DFT results

When a Σ9 (221)[1-10] symmetric tilt grain boundary in face-centred cubic Al with Ga replacing Al at the boundary (uniaxial tensile strain along the GB normal at 0 K with fixed transverse dimensions, one gallium atom per 0.48 nm² of GB, bicrystal of 80 sites, 5.6 Å wide at its narrowest, 14 Å between GBs, strain measured from the undoped bicrystal's length) is calculated with r²SCAN, the distance between the Al-Al neighbours that the load stretches most (at 0% strain) is 2.85 Å and the radius of the largest void, to the nearest nucleus (at 0% strain) is 2.2 Å.